DFT results

At the DFT-r2SCAN level, Ti3SnS8 in P-4 (remark: doubtful) shows a hole mass (harmonic mean over directions) of 1.793 m_e.

At the DFT-PBE level, scandium tantalate (ScTaO4) in Cmmm shows a hole mass (harmonic mean over directions) of 2.130 m_e.

According to DFT-r2SCAN, scandia (Sc2O3) in R-3c (remark: doubtful) has a hole mass (harmonic mean over directions) of 1.369 m_e.

At the DFT-PBE level, B1 lithium chloride (+1.6% isotropic strain within the (110) plane) (remark: doubtful) shows a hole mass (harmonic mean over directions) of 1.184 m_e.

According to r2SCAN+D3(BJ)-ATM, magnesium metasilicate (MgSiO3) in C2/m has a hole mass (harmonic mean over directions) of 2.544 m_e.

According to GLLB-SC, ordered Hf0.5Zr0.5O2 in Pc (remark: doubtful) has a hole mass (harmonic mean over directions) of 3.917 m_e.

According to rVV10, yttrium niobate (YNbO4) in P-4m2 (pressurized to 6 GPa) (remark: doubtful) has a hole mass (harmonic mean over directions) of 1.326 m_e.

At the mBJ level, Mg7ZnO8 in P2/m (+3.6% shear strain between [100] and [010]) (remark: doubtful) shows a hole mass (harmonic mean over directions) of 2.622 m_e.

At the optB88-vdW level, elpasolite cesium lithium yttrium chloride in Fm-3m (uniaxial strain ∥ [110]: -1%) (remark: doubtful) shows a hole mass (harmonic mean over directions) of 1.551 m_e.

At the GFN1-xTB (tight binding) level, AlB3N4 in P3m1 (+2% isotropic strain within the (11-20) plane) shows a hole mass (harmonic mean over directions) of 2.322 m_e, an energy relative to the unstrained cell of 11.13 meV/atom and a mean in-plane stress, positive in tension of 11.85 GPa.

According to GLLB-SC, a sheet of WSeTe (-1% uniaxial strain in its plane, at right angles to a shortest lattice vector) has a hole mass (harmonic mean over directions) of 0.449 m_e.

According to DFT-PBEsol, Ga2ScYN4 in I-4 has a hole mass (harmonic mean over directions) of 1.916 m_e.